At the full matrix elements in PBEsol, on HSE06's bands level, ZrCl2 (P63/mmc) shows an electron mobility from full matrix elements of 83 cm²/(V s) and a hole mobility from full matrix elements of 490 cm²/(V s).
At the full matrix elements in PBEsol, on HSE06's bands level, scheelite-type calcium selenate shows an electron mobility from full matrix elements of 40 cm²/(V s).
According to full matrix elements in PBEsol, on HSE06's bands, NaAgCl4 (P2_1/c) has an electron mobility from full matrix elements of 10 cm²/(V s).
At the full matrix elements in PBEsol, on HSE06's bands level, molybdenum sulfide selenide (P-3m1) shows an electron mobility from full matrix elements of 77 cm²/(V s).
At the full matrix elements in PBEsol, on HSE06's bands level, samarium oxysulfide (P-3m1) shows an electron mobility from full matrix elements of 48 cm²/(V s) and a hole mobility from full matrix elements of 14 cm²/(V s).
According to full matrix elements in PBEsol, on HSE06's bands, CuCdAlS3 (Cm) has an electron mobility from full matrix elements of 440 cm²/(V s).
At the full matrix elements in PBEsol, on HSE06's bands level, InGaAl2O6 (C2/c) shows an electron mobility from full matrix elements of 120 cm²/(V s).
At the full matrix elements in PBEsol, on HSE06's bands level, CdZn3Se4 (P-43m) shows an electron mobility from full matrix elements of 790 cm²/(V s) and a hole mobility from full matrix elements of 60 cm²/(V s).